Calculated properties

- SnSiO4 (space group C2), -1% uniaxial strain along [100]: PET-OMat-S (machine-learned potential) strain energy 0.202 meV per atom, uniaxial stress (+ tensile, − compressive) -0.343 GPa
- YAlO3 (yttrium aluminum oxide) (space group R-3c), ε = -3.6% along [0001], all other strain components zero: PBE strain energy 15.46 meV per atom, uniaxial stress (+ tensile, − compressive) -13.70 GPa
- HfWO5 (hafnium tungsten oxide) (space group Pc), under +4.5% shear between [010] and [100]: PET-MAD-S 1.6 (machine-learned potential) strain energy 4.209 meV per atom, shear stress 2.160 GPa
- M'-type TaYO4, uniaxially strained by +0.8% along [100]: MACE-MPA-0+D3(BJ) (machine-learned potential) strain energy 0.587 meV per atom, uniaxial stress (+ tensile, − compressive) 1.888 GPa